Simulation summary

tetragonal ordered In0.5Ga0.5N in P-4m2, #115 by DFT-r2SCAN => highest zone-center phonon frequency of the computed cell 627.7 1/cm, mixing enthalpy with respect to F-43m GaN and F-43m InN 51.47 meV/atom
L12 Pt3Ag in Pm-3m, #221 by WC+SOC => mean Fermi velocity ⟨vF⟩ 3.621 10⁵ m/s
cubic C1 N3 Ti1 V3 in Pm-3m, #221 by HSEsol => computed VBM–CBM gap 0.00 eV
tetragonal Ag1 Au1 Mg6 in I4/mmm, #139 by DFT-PBEsol => bulk modulus 50 GPa